Calculated properties

HSE06 with spin–orbit coupling gives holes in parakeldyshite (Na2ZrSi2O7) a (S²σ/τ)_max at T = 900 K of 18 ×10¹⁰ W/(m K² s).
HSE06 with spin–orbit coupling predicts that holes in Sr3P4O13 in P-1 (remark: The holes are so heavy that they may hop rather than move in bands, which the calculation assumes) has a (S²σ/τ)_max at T = 300 K of 6.0 ×10¹⁰ W/(m K² s), a (S²σ/τ)_max at T = 600 K of 5.3 ×10¹⁰ W/(m K² s) and a (S²σ/τ)_max at T = 900 K of 4.8 ×10¹⁰ W/(m K² s).
HSE06 with spin–orbit coupling predicts that holes in CdC7H2O6·3H2O in P1 has a (S²σ/τ)_max at T = 300 K of 6.1 ×10¹⁰ W/(m K² s), a (S²σ/τ)_max at T = 600 K of 7.5 ×10¹⁰ W/(m K² s) and a (S²σ/τ)_max at T = 900 K of 8.1 ×10¹⁰ W/(m K² s).
HSE06 with spin–orbit coupling predicts that electrons in Tl3VSe4 in I-43m has a (S²σ/τ)_max at T = 300 K of 32 ×10¹⁰ W/(m K² s), a (S²σ/τ)_max at T = 600 K of 48 ×10¹⁰ W/(m K² s) and a (S²σ/τ)_max at T = 900 K of 55 ×10¹⁰ W/(m K² s).
r²SCAN with spin–orbit coupling predicts that electrons in copper(I) dicyanamide in Cmcm has a highest power factor normalised by the relaxation time at 900 K with a Seebeck coefficient of magnitude no less than 100 microvolts per K of 45 ×10¹⁰ W/(m K² s).
HSE06 with spin–orbit coupling gives electrons in Mg4CdTe5 in P3m1 a highest power factor normalised by the relaxation time at 900 K with a Seebeck coefficient of magnitude no less than 100 microvolts per K of 4.3 ×10¹⁰ W/(m K² s).
HSE06 with spin–orbit coupling predicts that electrons in lithium nitridotungstate in P4_2/nmc has a (S²σ/τ)_max at T = 300 K of 17 ×10¹⁰ W/(m K² s), a (S²σ/τ)_max at T = 600 K of 38 ×10¹⁰ W/(m K² s) and a (S²σ/τ)_max at T = 900 K of 49 ×10¹⁰ W/(m K² s).
HSE06 with spin–orbit coupling gives holes in anorthite (CAS2) in P-1 (remark: The holes are so heavy that they may hop rather than move in bands, which the calculation assumes) a (S²σ/τ)_max at T = 300 K of 5.2 ×10¹⁰ W/(m K² s).
HSE06 with spin–orbit coupling gives holes in CuAs3O8 in C2/m (remark: The holes are so heavy that they may hop rather than move in bands, which the calculation assumes) a (S²σ/τ)_max at T = 300 K of 14 ×10¹⁰ W/(m K² s), a (S²σ/τ)_max at T = 600 K of 14 ×10¹⁰ W/(m K² s) and a (S²σ/τ)_max at T = 900 K of 12 ×10¹⁰ W/(m K² s).
r²SCAN with spin–orbit coupling gives electrons in epsilon-bismuth oxide a highest power factor normalised by the relaxation time at 600 K with a Seebeck coefficient of magnitude no less than 100 microvolts per K of 15 ×10¹⁰ W/(m K² s).
HSE06 with spin–orbit coupling predicts that holes in GeO2 in Ama2 (remark: The holes are so heavy that they may hop rather than move in bands, which the calculation assumes) has a (S²σ/τ)_max at T = 300 K of 9.4 ×10¹⁰ W/(m K² s), a (S²σ/τ)_max at T = 600 K of 11 ×10¹⁰ W/(m K² s) and a (S²σ/τ)_max at T = 900 K of 10 ×10¹⁰ W/(m K² s).
HSE06 with spin–orbit coupling gives holes in Ba2Si3O8 in P21/c (remark: The holes are so heavy that they may hop rather than move in bands, which the calculation assumes) a (S²σ/τ)_max at T = 900 K of 1.5 ×10¹⁰ W/(m K² s).
HSE06 with spin–orbit coupling gives holes in SrAg4Sb2 in R-3m a (S²σ/τ)_max at T = 900 K of 3.5 ×10¹⁰ W/(m K² s).
r²SCAN with spin–orbit coupling gives holes in HgGa4As4Se in R3m (remark: The undoped crystal's own electrons and holes change the coefficient by 10 μV/K or more up to 10¹⁸ per cm³ at 600 K and up to 10¹⁹ at 900 K, and the second set's often at heavier doping and lower temperature too. Those values, of which some even have their sign reversed, hang on the gap, and on giving electrons and holes the same relaxation time. r2SCAN usually makes a gap too narrow. HSE06 gives these bands a gap of 0.90 eV) a (S²σ/τ)_max at T = 300 K of 3.4 ×10¹⁰ W/(m K² s), a (S²σ/τ)_max at T = 600 K of 13 ×10¹⁰ W/(m K² s) and a (S²σ/τ)_max at T = 900 K of 28 ×10¹⁰ W/(m K² s).
r²SCAN with spin–orbit coupling predicts that holes in Na3NpO4(OH)2 in Fdd2 (remark: The undoped crystal's own electrons and holes change the coefficient by 10 μV/K or more up to 10¹⁸ per cm³ at 900 K, and the second set's often at heavier doping and lower temperature too. Those values hang on the gap, and on giving electrons and holes the same relaxation time. r2SCAN usually makes a gap too narrow. HSE06 gives these bands a gap of 3.14 eV; The holes are so heavy that they may hop rather than move in bands, which the calculation assumes) has a (S²σ/τ)_max at T = 600 K of 4.3 ×10¹⁰ W/(m K² s).
r²SCAN with spin–orbit coupling predicts that holes in NaGaCl4 in P212121 (remark: The holes are so heavy that they may hop rather than move in bands, which the calculation assumes) has a (S²σ/τ)_max at T = 900 K of 7.8 ×10¹⁰ W/(m K² s).
HSE06 with spin–orbit coupling predicts that electrons in Sb4O5Br2 in P2_1/c has a (S²σ/τ)_max at T = 600 K of 18 ×10¹⁰ W/(m K² s).
r²SCAN with spin–orbit coupling gives holes in Sr5Nb4O15 in P-3c1 (remark: The holes are so heavy that they may hop rather than move in bands, which the calculation assumes) a (S²σ/τ)_max at T = 600 K of 14 ×10¹⁰ W/(m K² s) and a (S²σ/τ)_max at T = 900 K of 15 ×10¹⁰ W/(m K² s).
HSE06 with spin–orbit coupling predicts that holes in MgZnSnO4 in Imma has a (S²σ/τ)_max at T = 300 K of 25 ×10¹⁰ W/(m K² s), a (S²σ/τ)_max at T = 600 K of 46 ×10¹⁰ W/(m K² s) and a (S²σ/τ)_max at T = 900 K of 54 ×10¹⁰ W/(m K² s).
r²SCAN with spin–orbit coupling gives holes in BaSr2Te3 in P-3m1 a (S²σ/τ)_max at T = 900 K of 26 ×10¹⁰ W/(m K² s).
r²SCAN with spin–orbit coupling predicts that holes in Lu2WO6 in P2/c (remark: The holes are so heavy that they may hop rather than move in bands, which the calculation assumes) has a (S²σ/τ)_max at T = 300 K of 7.0 ×10¹⁰ W/(m K² s), a (S²σ/τ)_max at T = 600 K of 7.7 ×10¹⁰ W/(m K² s) and a (S²σ/τ)_max at T = 900 K of 7.4 ×10¹⁰ W/(m K² s).
HSE06 with spin–orbit coupling predicts that holes in Mg2Zn3SeS4 in I-4m2 has a (S²σ/τ)_max at T = 300 K of 28 ×10¹⁰ W/(m K² s), a (S²σ/τ)_max at T = 600 K of 52 ×10¹⁰ W/(m K² s) and a (S²σ/τ)_max at T = 900 K of 69 ×10¹⁰ W/(m K² s).
HSE06 with spin–orbit coupling predicts that electrons in Sr2InTaO6 in I4/m has a (S²σ/τ)_max at T = 300 K of 6.0 ×10¹⁰ W/(m K² s), a (S²σ/τ)_max at T = 600 K of 15 ×10¹⁰ W/(m K² s) and a (S²σ/τ)_max at T = 900 K of 24 ×10¹⁰ W/(m K² s).
r²SCAN with spin–orbit coupling gives electrons in Bi2In2Se5 in P-3m1 (remark: The undoped crystal's own electrons and holes change the coefficient by 10 μV/K or more up to 10²¹ per cm³ at 300 K, up to 10²¹ at 600 K and up to 10²¹ at 900 K, and the second set's often at heavier doping and lower temperature too. Those values, of which some even have their sign reversed, hang on the overlap, and on giving electrons and holes the same relaxation time. r2SCAN can close a real gap. HSE06 gives these bands no gap) a (S²σ/τ)_max at T = 300 K of 4.4 ×10¹⁰ W/(m K² s) and a (S²σ/τ)_max at T = 600 K of 9.8 ×10¹⁰ W/(m K² s).
r²SCAN with spin–orbit coupling gives electrons in ZnS in P3m1 a (S²σ/τ)_max at T = 300 K of 1.6 ×10¹⁰ W/(m K² s), a (S²σ/τ)_max at T = 600 K of 4.7 ×10¹⁰ W/(m K² s) and a (S²σ/τ)_max at T = 900 K of 8.3 ×10¹⁰ W/(m K² s).
HSE06 with spin–orbit coupling gives electrons in Zn5SeS4 in P3m1 a (S²σ/τ)_max at T = 300 K of 1.7 ×10¹⁰ W/(m K² s), a (S²σ/τ)_max at T = 600 K of 4.2 ×10¹⁰ W/(m K² s) and a (S²σ/τ)_max at T = 900 K of 7.8 ×10¹⁰ W/(m K² s).
r²SCAN with spin–orbit coupling gives holes in Ba3SrCa2W2O12 in P1 a (S²σ/τ)_max at T = 300 K of 18 ×10¹⁰ W/(m K² s), a (S²σ/τ)_max at T = 600 K of 23 ×10¹⁰ W/(m K² s) and a (S²σ/τ)_max at T = 900 K of 25 ×10¹⁰ W/(m K² s).
HSE06 with spin–orbit coupling predicts that electrons in Ca2Ni3O8 in C2/m has a (S²σ/τ)_max at T = 300 K of 19 ×10¹⁰ W/(m K² s), a (S²σ/τ)_max at T = 600 K of 33 ×10¹⁰ W/(m K² s) and a (S²σ/τ)_max at T = 900 K of 40 ×10¹⁰ W/(m K² s).
HSE06 with spin–orbit coupling predicts that electrons in Cd4ZnTe5 in R3m has a (S²σ/τ)_max at T = 300 K of 1.3 ×10¹⁰ W/(m K² s), a (S²σ/τ)_max at T = 600 K of 3.4 ×10¹⁰ W/(m K² s) and a (S²σ/τ)_max at T = 900 K of 5.9 ×10¹⁰ W/(m K² s).
r²SCAN with spin–orbit coupling gives holes in K4PbO4 in P-1 (remark: The holes are so heavy that they may hop rather than move in bands, which the calculation assumes) a (S²σ/τ)_max at T = 300 K of 4.7 ×10¹⁰ W/(m K² s), a (S²σ/τ)_max at T = 600 K of 4.6 ×10¹⁰ W/(m K² s) and a (S²σ/τ)_max at T = 900 K of 4.3 ×10¹⁰ W/(m K² s).
HSE06 with spin–orbit coupling gives holes in WMoS4 in P-6m2 a highest power factor normalised by the relaxation time at 600 K with a Seebeck coefficient of magnitude no less than 100 microvolts per K of 8.8 ×10¹⁰ W/(m K² s) and a highest power factor normalised by the relaxation time at 900 K with a Seebeck coefficient of magnitude no less than 100 microvolts per K of 19 ×10¹⁰ W/(m K² s).
r²SCAN with spin–orbit coupling gives electrons in Na2UW2O10 in P-1 (remark: The electrons are so heavy that they may hop rather than move in bands, which the calculation assumes) a (S²σ/τ)_max at T = 900 K of 1.9 ×10¹⁰ W/(m K² s).